DFT results

cadmium thioindate [#39] | r2SCAN meta-GGA | energy per atom referenced to the I-4 atomic arrangement: 15.04 meV/atom
Br1 Cs3 I2 [#123] | MACE-MPA-0 (machine-learned potential) | lowest Γ-point phonon frequency excluding acoustic modes (imaginary reported as negative): 19.72 cm^-1
Si5GeN8 [Cc], +4.5% shear strain between [001] and [010] | DFT (PBEsol) | CBM effective mass: 0.51 m_0
As1 Cu1 F3 Li4 [#191], ε = +2.25% along [0001], all other strain components zero | PET-OMat-S (machine-learned potential) | energy relative to the unstrained structure: 1.859 meV/atom | uniaxial tensile stress (negative in compression): 1.926 GPa
Sr2TiPbO6 [I4/m] | GW (G0W0@PBE) | calculated smallest valence-to-conduction band gap at the same k-point: 2.554 eV
CdF2 [P42/mnm] | DFT (PBE) | total (electronic + ionic) dielectric constant: 7.6 [observed: CdF2 (Fm-3m): static permittivity 8.33 (300 K, at 0.1-10 MHz)]
Bi2 Li3 Na3 [#156] | DFT (PBE) | volumetric mass density: 3.983 g/cm³ | ⟨dNN⟩: 3.009 angstrom | unit-cell edge length a: 5.169 angstrom | lattice parameter c: 9.149 angstrom | average nearest-neighbor distance at the 11-coordinate Bi site: 3.203 angstrom
Rh1 Ru1 [#187] | DFT (PBEsol) | volumetric mass density: 12.64 g/cm³ | ⟨dNN⟩: 2.644 angstrom | unit-cell edge length a: 2.688 angstrom | lattice parameter c: 4.282 angstrom | minimum nearest-neighbour distance for Rh: 2.644 angstrom